- In-Ga-Zn oxide (amorphous, 1:4:1 metal atomic ratio), O atom (bonded to 1 In and 2 Ga; 3.35 Å from the defect) at an O vacancy (charge +2; the missing O was bonded to 1 In and 2 Ga; nearest metals Ga at 2.4 Å, In at 2.5 Å, Ga at 2.9 Å, Ga at 2.9 Å and Ga at 3.3 Å): r2SCAN (remark: not checked against measurements; a learned potential made the glass; without the cell's charged background, about 0.2 eV higher per unit of positive charge; with the core hole its sign may differ) O 1s BE shift (initial state only) vs. mean O BE of the defect-free film 0.75 eV, initial-state ΔBE(O 1s) vs. the same atom without the defect 0.56 eV
- amorphous InGaZnO4 with a low mass density of 5.53 g cm⁻³, O atom (bonded to 1 In, 2 Ga and 1 Zn; 3.83 Å from the defect) at interstitial H (charge +1; as a hydroxyl; nearest metals In at 2.6 Å, In at 2.6 Å, Zn at 2.8 Å, Ga at 3.0 Å and Ga at 3.0 Å): r2SCAN (remark: not checked against measurements; a learned potential made the glass; without the cell's charged background, about 0.2 eV higher per unit of positive charge; with the core hole its sign may differ) O 1s BE shift (initial state only) vs. mean O BE of the defect-free film 0.40 eV, initial-state ΔBE(O 1s) vs. the same atom without the defect 0.06 eV